First-principles data

m-ZrO2, nearest-neighbor O_i–Si_Zr pair, charge -1, spin 1/2, about C1 symmetry, nucleus: Zr with 8 O at 2.07 to 2.40 Å, 2.26 Å from the atom with the most spin by DD-PBE0 on HSE06 geometries (remark: this charge is never the stable one; the isotropic part lacks core polarization) => axial ⁹¹Zr hyperfine coupling b (A∥ = a + 2b) 0.35 MHz